Computed values

an adatom of vanadium on free-standing monolayer 2H-MoS2 was studied in rev-vdW-DF2, where its thermodynamically stable charge state with the Fermi level at mid-gap equals 0.00 e.